Computed values

Crystal	Space group	experiment	Functional	Remark	Result
SmRh (110) (Pm-3m) on top of MgAl2Se4 (0001) (R-3m)	-	-	r2SCAN+rVV10	-	shortest distance across the interface 2.52 Å; interfacial dipole energy 0.0107 eV
GdAlO3 (100) (Pnma) on top of AlInAs2 (100) (P-4m2) [zincblende (110)]	-	-	r2SCAN+rVV10	-	W_sep 1.19 J/m²; shortest distance across the interface 1.74 Å; interfacial dipole energy -0.681 eV
Cs2P3 (111) (Fmmm)/GeO2 (110) (P4_2/mnm) junction	-	-	r2SCAN+rVV10 with HSE06 band edges	-	valence band offset of Cs2P3 with respect to GeO2 3.78 eV; conduction band offset of Cs2P3 with respect to GeO2 1.42 eV
LiZn (110) (Fd-3m)/TiO2 (101) (I4_1/amd) stack	-	-	r2SCAN+rVV10 with HSE06 band edges	this method failed a lab check: a barrier's change between two metals on one substrate	n-type Schottky barrier 0.0544 eV; p-type Schottky barrier 3.54 eV
Ge–Si1−xGex (x = 0.59375) heterointerface (substrate: Si(110))	-	-	HSE06 with spin–orbit coupling	-	conduction band offset of Si0.40625Ge0.59375 with respect to Ge -0.00749 eV; valence band offset of Ge with respect to Si0.40625Ge0.59375 0.450 eV; calculated E_g(Ge) 0.173 eV; calculated E_g(Si0.40625Ge0.59375) 0.616 eV
InN (0001)A (P6_3mc)/GeSb2Te4 (0001) (R-3m) junction	-	-	r2SCAN+rVV10 with HSE06 band edges	-	valence band offset of InN with respect to GeSb2Te4 -1.50 eV; conduction band offset of InN with respect to GeSb2Te4 -1.04 eV
Au (111) (Fm-3m) on top of Al4C3 (0001) (R-3m)	-	-	r2SCAN+rVV10	this method failed a lab check: work of separation	W_sep 1.09 J/m²
RbH (110) (Fm-3m) on top of CdSnP2 (110) (I-42d), fit 2	-	-	r2SCAN+rVV10	-	W_sep 1.07 J/m²; shortest distance across the interface 1.83 Å; interfacial dipole energy -3.45 eV
NaBr (100) (Fm-3m)/Pb2OClF (010) (Cmme) junction	-	-	r2SCAN+rVV10 with HSE06 band edges	-	valence band offset of NaBr with respect to Pb2OClF 0.0456 eV; conduction band offset of NaBr with respect to Pb2OClF 2.05 eV
TaMoN (001) (P4/nmm) on top of CdS (110) (F-43m), fit 2	-	-	r2SCAN+rVV10	this method failed a lab check: work of separation	W_sep 0.914 J/m²
TiN (100) (Fm-3m)/ZrO2 (110) (Fm-3m) stack, fit 2	-	TiN on ZrO2: Schottky barrier for electrons = 2 eV (film, in ZrO2/SrO/ZrO2 capacitor stack, approximate, internal photoemission)	r2SCAN+rVV10 with HSE06 band edges	this method failed a lab check: a barrier's change between two metals on one substrate	n-type Schottky barrier 0.812 eV; p-type Schottky barrier 4.18 eV
LaSF (001) (P4/nmm)/BaSnO3 (100) (Pm-3m) junction	-	-	r2SCAN+rVV10 with HSE06 band edges	-	valence band offset of LaSF with respect to BaSnO3 0.811 eV; conduction band offset of LaSF with respect to BaSnO3 0.580 eV
BiNbO4 (010) (Pnna)/Ca3Ti2O7 (110) (Cmc2_1) junction	-	-	r2SCAN+rVV10 with HSE06 band edges	-	valence band offset of BiNbO4 with respect to Ca3Ti2O7 0.402 eV; conduction band offset of BiNbO4 with respect to Ca3Ti2O7 0.511 eV
Ar (110) (Fm-3m)/KLaS2 (10-14) (R-3m) junction	-	-	r2SCAN+rVV10 with HSE06 band edges	-	valence band offset of Ar with respect to KLaS2 -5.62 eV; conduction band offset of Ar with respect to KLaS2 1.35 eV
ZrNCl on Mo0.75W0.25S2	-	-	r2SCAN+rVV10 with HSE06 band edges	-	conduction band offset of ZrNCl with respect to Mo0.75W0.25S2 -0.427 eV
amorphous HfSiO4/Sb3W interface	-	-	r²SCAN	a learned potential made the glass	electrode work function (WF) after interface cleavage 4.39 eV; W_sep (unrelaxed) 0.159 J/m²
Al2SbAs	I-42d	-	r2SCAN+rVV10	-	modulus of rigidity (G) 38 GPa; elastic modulus 95 GPa
VH2 (111) (Fm-3m) on top of PdGa (100) (P2_13)	-	-	r2SCAN+rVV10	-	W_sep 1.45 J/m²; shortest distance across the interface 1.81 Å; CPD 0.0169 eV
Nb3B4 (001) (Immm) on top of SiS2 (110) (Ibam), fit 2	-	-	r2SCAN+rVV10	this method failed a lab check: work of separation	W_sep 1.35 J/m²
LuMg (100) (Pm-3m) on top of Cu (111) (Fm-3m), fit 4	-	-	r2SCAN+rVV10	-	W_sep 3.07 J/m²; shortest distance across the interface 2.54 Å; CPD -1.67 eV
P-62m TaN(10-11) on P4/nmm SnO(001)	-	-	r2SCAN+rVV10	-	shortest distance across the interface 2.61 Å; interfacial dipole energy 0.203 eV
PtSeTe/PtSTe bilayer	-	-	r2SCAN+rVV10	-	adhesion energy 14.1 meV/Å^2; interlayer spacing 3.85 Å; interface dipole potential step 0.0171 eV
Fm-3m Pt(111) on P63/mcm Y5Si3(0001)	-	-	r2SCAN+rVV10	-	W_sep 4.70 J/m²; shortest distance across the interface 2.20 Å; CPD 3.38 eV
ZnTe–Al0.4375Ga0.5625As0.3125Sb0.6875 heterointerface (substrate: Hg0.25Mg0.75Se(110))	-	-	HSE06 with spin–orbit coupling	this method failed a lab check: barrier for electrons	conduction band offset of Al0.4375Ga0.5625As0.3125Sb0.6875 with respect to ZnTe -0.447 eV